Calculated properties

Formula & Symmetry & Theory & Result \\
\hline
LaMn2O5 & Pbam & r²SCAN+U & root-mean-square displacement of La along one axis at 298 K 0.064 Å; root-mean-square displacement of Mn along one axis at 298 K 0.060 Å; root-mean-square displacement of O along one axis at 298 K 0.074 Å \\
AuInS$_2$ & Ibam, orthorhombic & r²SCAN and r²SCAN+rVV10 & ε$_s$ 8.5 \\
Mg$_2$O$_6$ScW & P1, triclinic & r²SCAN+U & avg. on-site spring constant k of Mg 165 N/m; avg. on-site spring constant k of Sc 262 N/m; avg. on-site spring constant k of W 565 N/m; avg. on-site spring constant k of O 214 N/m \\
RuTeZr & F$\bar{4}$3m, cubic & r2SCAN & main Raman peak position 210 cm-1; area percentage of the strongest Raman peak 97; absolute Raman scattering efficiency of the strongest line 9200 ×10⁻⁹ per cm per sr; Raman efficiency (total) 9500 ×10⁻⁹ per cm per sr; orientationally averaged clamped-ion permittivity 15.70 \\